Computed values

intermetallic La8ZnIn2 [C2/m] by r2SCAN -> bulk elastic modulus 35 GPa